According to ωB97M-V//ωB97X-D3(BJ), the gas-phase abstraction Si(CH3)3(N(CH3)2) + H → Si(CH3)3(N(CH2)(CH3)) + H2 (remark: this method missed its lab check on activation energies) has an activation enthalpy at 298 K (from separated reactants, doublet path) of 9.7 kJ/mol.
According to ωB97M-V//PBE0-D3(BJ), the gas-phase reaction Al(OEt)3 → AlH(OEt)2 + MeCHO (remark: not checked against measurements; the saddle lies below the separated products) has an activation enthalpy at 298 K (one step) of 162.3 kJ/mol, a Gibbs energy of activation at 298 K and 1 bar (one step) of 163 kJ/mol, a Gibbs energy of activation at 500 K and 1 bar (one step) of 162 kJ/mol and a Gibbs energy of activation at 700 K and 1 bar (one step) of 160 kJ/mol.
According to ωB97M-V//ωB97X-D3(BJ), the gas-phase reaction Ru(EtCp)2 + Si(OH)(NH2)3 → Ru(OSi(NH2)3)(EtCp) + EtCpH (second reactant: a molecular model of a silanol on nitride; surface modeled: silicon nitride; EtCpH: 1-ethylcyclopentadiene) (remark: not checked against measurements; the saddle lies below the separated products; another of the model's groups binds in the highest saddle, which may lie too low; part of the path wasn't followed, so the barrier may be higher) has an activation enthalpy at 298 K (from separated reactants, singlet path) of 165.2 kJ/mol.
At the PW6B95-D3(BJ)//ωB97X-D3(BJ) level, the gas-phase protolysis Ir(EtCp)(cod) + HCl → Ir(cod)Cl + EtCpH (EtCpH: 1-ethylcyclopentadiene, cod: 1,5-cyclooctadiene) (remark: the same calculation in ωB97M-V missed its lab check on activation energies; the saddle lies below the separated products) shows an activation enthalpy at 298 K (from separated reactants, singlet path) of 89.4 kJ/mol.
According to r2SCAN-D4//PBE0-D3(BJ), the gas-phase reaction CoCp2 → Co + [CH]1[CH][CH][CH]([CH]2[CH][CH][CH][CH]2)[CH]1 (remark: the same calculation in ωB97M-V missed its lab check on main-group barriers; the saddle lies below the separated products; a ground state's spin is unsure; a bond opens before this saddle, over an unknown barrier; the products need a change of spin) has an activation enthalpy at 298 K (one step) of 268.1 kJ/mol.
According to r2SCAN-D4//PBE0-D3(BJ), the gas-phase reaction PdCp(allyl) + HF → Pd(allyl)F + CpH (remark: not checked against measurements; the saddle lies below the separated products; the barrier from the reactants' complex may be much higher) has an activation enthalpy at 298 K (one step, from separated reactants) of 15.4 kJ/mol.
According to CCSD(T)//ωB97M-V, the gas-phase reaction Zr(NMe2)3(StBu) → Zr(NMe2)3(SH) + Me2C=CH2 (remark: not checked against measurements) has an activation enthalpy at 298 K (one step) of 238.2 kJ/mol.
According to PBE0-D3(BJ), the gas-phase reaction PCl3 + H2O → PCl2(OH) + HCl (remark: not checked against measurements; the barrier from the reactants' complex may be much higher) has an activation enthalpy at 298 K (one step, from separated reactants) of 170.0 kJ/mol and an activation entropy at 298 K and 1 bar (one step, from separated reactants) of -139 J/(mol K).
According to CCSD(T)//PBE0-D3(BJ), the gas-phase reaction TiCp(OMe)3 + H2O → Ti(OH)(OMe)3 + CpH (remark: not checked against measurements; the barrier from the reactants' complex may be much higher) has an activation enthalpy at 298 K (one step, from separated reactants) of 87.8 kJ/mol.
At the CCSD(T)//PBE0-D3(BJ) level, the gas-phase reaction Al(CH3CH(CH2)CH3)2(EtCp) → AlH(CH3CH(CH2)CH3)(EtCp) + CH3C(CH2)CH3 (remark: the same calculation in ωB97M-V missed its lab check on main-group barriers) shows an activation enthalpy at 298 K (one step) of 141.0 kJ/mol.
At the CCSD(T)//PBE0-D3(BJ) level, the gas-phase reaction Ga(iPr-amd) + H2O → Ga(OH) + HiPr-amd (iPr-amd: N,N'-diisopropylacetamidinato) (remark: not checked against measurements; the saddle lies below the separated products; the reactants first form a complex; the barrier from the reactants' complex may be much higher) shows an activation enthalpy at 298 K (one step, from separated reactants) of -14.4 kJ/mol.
According to ωB97M(2)//PBE0-D3(BJ), the gas-phase reaction Te(OEt)2 → TeH(OEt) + MeCHO (remark: not checked against measurements) has an activation enthalpy at 298 K (one step) of 188.6 kJ/mol.
According to PBE0-D3(BJ), the gas-phase reaction SnCl3(NEt2) → SnHCl3 + EtN=CHMe (remark: not checked against measurements) has an activation enthalpy at 298 K (one step) of 213.7 kJ/mol and an activation entropy at 298 K and 1 bar (one step) of -6 J/(mol K).
According to PBE0-D3(BJ)//ωB97X-D3(BJ), the gas-phase reaction Hf(MeCp)2(CH3)2 + SiH3OH → Hf(OSiH3)(MeCp)2(CH3) + CH4 (second reactant: a molecular model of a lone silanol, in its smallest model; surface modeled: silica) (remark: not checked against measurements) has an activation enthalpy at 298 K (from separated reactants, singlet path) of 6.3 kJ/mol.
According to CCSD(T)//ωB97X-D3(BJ), the insertion reaction SiH₂Cl₂ + SiF₂ → SiHCl₂SiHF₂ in the gas phase (remark: the same calculation in ωB97M-V missed its lab check on activation energies) has an activation enthalpy at 298 K (from separated reactants, singlet path) of 113.5 kJ/mol.
According to PBE0-D3(BJ), the gas-phase reaction As(NEt2)3 + H2O → As(NEt2)2(OH) + HNEt2 (remark: not checked against measurements; the barrier from the reactants' complex may be much higher) has an activation enthalpy at 298 K (one step, from separated reactants) of 63.0 kJ/mol and an activation entropy at 298 K and 1 bar (one step, from separated reactants) of -170 J/(mol K).
According to PBE0-D3(BJ), the gas-phase reaction ZnMe(O2CH) → ZnHMe + CO2 (remark: not checked against measurements) has an activation enthalpy at 298 K (one step) of 131.8 kJ/mol and an activation entropy at 298 K and 1 bar (one step) of 3 J/(mol K).
According to r2SCAN+rVV10//PBE0-D3(BJ), the gas-phase reaction Hf(N(CH3)2)3Cp → Hf(CH3NCH2)(N(CH3)2)Cp + HN(CH3)2 (remark: the same calculation in ωB97M-V missed its lab check on main-group barriers; the saddle lies below the separated products) has an activation enthalpy at 298 K (one step) of 125.5 kJ/mol.
According to ωB97M-V//PBE0-D3(BJ), the gas-phase reaction SbI3 + H2O → SbI2(OH) + HI (remark: not checked against measurements; the barrier from the reactants' complex may be much higher) has an activation enthalpy at 298 K (one step, from separated reactants) of 63.7 kJ/mol, a Gibbs energy of activation at 298 K and 1 bar (one step, from separated reactants) of 105 kJ/mol, a Gibbs energy of activation at 500 K and 1 bar (one step, from separated reactants) of 134 kJ/mol and a Gibbs energy of activation at 700 K and 1 bar (one step, from separated reactants) of 162 kJ/mol.
At the ωB97M-V//PBE0-D3(BJ) level, the gas-phase reaction SiH3F → SiHF + H2 (remark: this method missed its lab check on main-group barriers) shows an activation enthalpy at 298 K (one step) of 275.3 kJ/mol.
At the ωB97M-V//ωB97X-D3(BJ) level, the gas-phase silylation Nb((CH3)3CN)(N(CH3)2)3 + SiH4 → Nb((CH3)3CN)(N(CH3)2)2(SiH3) + HN(CH3)2 (remark: not checked against measurements) shows an activation enthalpy at 298 K (from separated reactants, singlet path) of 116.7 kJ/mol.
At the r2SCAN-D4//ωB97X-D3(BJ) level, the gas-phase abstraction Ru(C2H5)Cp(CO)2 + CH3 → Ru(C2H4)Cp(CO)2 + CH4 (remark: the same calculation in ωB97M-V missed its lab check on activation energies) shows an activation enthalpy at 298 K (from separated reactants, doublet path) of 23.8 kJ/mol.
At the r2SCAN-D4//ωB97X-D3(BJ) level, the vapor-phase ligand metathesis of SiCl(CH₃)₃ with Zn(C₂H₅)₂ giving Si(CH₂CH₃)(CH₃)₃ and Zn(C₂H₅)Cl (remark: not checked against measurements) shows an activation enthalpy at 298 K (from separated reactants, singlet path) of 118.4 kJ/mol.
According to ωB97M-V//PBE0-D3(BJ), the gas-phase reaction Ba(OiPr)2 → Ba(OH)(OiPr) + propene (remark: not checked against measurements) has an activation enthalpy at 298 K (one step) of 250.7 kJ/mol, a Gibbs energy of activation at 298 K and 1 bar (one step) of 250 kJ/mol, a Gibbs energy of activation at 500 K and 1 bar (one step) of 250 kJ/mol and a Gibbs energy of activation at 700 K and 1 bar (one step) of 249 kJ/mol.
According to RPBE//PBE0-D3(BJ), the gas-phase reaction Hf(CH3O)(MeCp)2(CH3) → Hf(cyclo[C(CH2)CHCHCHCH])(MeCp)(CH3) + CH3OH (remark: the same calculation in ωB97M-V missed its lab check on main-group barriers) has an activation enthalpy at 298 K (one step) of 194.1 kJ/mol.
According to PW6B95-D3(BJ)//ωB97X-D3(BJ), the vapor-phase ligand metathesis of TiBr₄ with SiCl₄ giving TiBr₃Cl and SiBrCl₃ (remark: not checked against measurements) has an activation enthalpy at 298 K (from separated reactants, singlet path) of 113.1 kJ/mol.
At the ωB97M-V//ωB97X-D3(BJ) level, the gas-phase reaction MoO2Br2 + Si(OH)(OSiH3)3 → MoO2(OH)Br + SiBr(OSiH3)3 (second reactant: a molecular model of a lone silanol; surface modeled: silica) (remark: not checked against measurements) shows an activation enthalpy at 298 K (from separated reactants, singlet path) of 71.2 kJ/mol.
According to r2SCAN-D4//PBE0-D3(BJ), the gas-phase reaction AlMe3 + NH3 → AlMe2(NH2) + CH4 (remark: not checked against measurements; the barrier from the reactants' complex may be much higher) has an activation enthalpy at 298 K (one step, from separated reactants) of -3.6 kJ/mol.
According to PBE0-D3(BJ), the gas-phase reaction In(NiPr2)3 → In(NHiPr)(NiPr2)2 + propene (remark: not checked against measurements) has an activation enthalpy at 298 K (one step) of 235.8 kJ/mol and an activation entropy at 298 K and 1 bar (one step) of -3 J/(mol K).
According to CCSD(T)//PBE0-D3(BJ), the gas-phase reaction Ti(NHEt)(NMe2)3 → TiH(NMe2)3 + HN=CHMe (remark: not checked against measurements; the saddle lies below the separated products) has an activation enthalpy at 298 K (one step) of 173.6 kJ/mol.
According to r2SCAN-D4//PBE0-D3(BJ), the gas-phase reaction Zr(tBu)(NMe2)3 → ZrH(NMe2)3 + Me2C=CH2 (remark: not checked against measurements) has an activation enthalpy at 298 K (one step) of 119.2 kJ/mol.
According to ωB97M(2)//PBE0-D3(BJ), the gas-phase reaction Al(Me-amd)(C2H5)2 → AlH(Me-amd)(C2H5) + C2H4 (Me-amd: N,N'-dimethylacetamidinate) (remark: the same calculation in ωB97M-V missed its lab check on main-group barriers) has an activation enthalpy at 298 K (one step) of 206.9 kJ/mol.